Calculated properties

crystal & system & theory & remark & ΔH_298 with respect to the isolated reactants [kJ/mol] \\
\hline
intermediate complex in the ligand exchange MoH(O)$_2$Br + AlH$_3$ → MoH$_2$(O)$_2$ + AlH$_2$Br in the gas phase & singlet, whose only reacting bonds are the old Mo-Br and the new Mo-H & PBE0-D3(BJ)//ωB97X-D3(BJ) & not checked against measurements & -175.5 \\
the reactant complex of the gas-phase oxidative addition IrCl3 + N2H4 → Ir(NH2)2Cl3 & triplet & r2SCAN-D4//ωB97X-D3(BJ) & not checked against measurements; strong spin-orbit coupling is left out & -183.9 \\